DFT results

wurtzite magnesium monosulfide was studied in r²SCAN, Reuss's bound at 300 K, where its bulk modulus (Reuss bound) at room temperature calculated with r²SCAN equals 58.1 GPa. Experiment gives MgS (Fm-3m) a bulk modulus of 78.9 GPa. Ti2O3(OH)2·2H2O [Fmm2] was studied in r²SCAN+rVV10, where its V/N equals 9 Å^3/atom. Hg2GeO4 [Fddd] was studied in r²SCAN, where its density equals 8.60 g/cm3, its decomposition energy (negative if stable) equals 2 meV atom⁻¹ and its atomisation energy per atom equals 3.32 eV per atom. Within r²SCAN+rVV10, NaLiSbBr4 [I-4m2] (remark: the magnetic order is undecided) is found to have a magnetic moment per atom of 0.0 μB/atom.